Simulation summary

According to MACE-MPA-0 (machine-learned potential), AuCuGa2O4 (P-6m2, no. 187) (at 4 GPa) has a lowest optical phonon at the zone centre (negative if imaginary) of 46.17 cm⁻¹.

According to SevenNet-0+D3(BJ) (machine-learned potential), ThOHI (R-3m, no. 166) has an elastic constant C44 of 6.16 GPa and a Poisson's ratio (Hill average) of 0.321.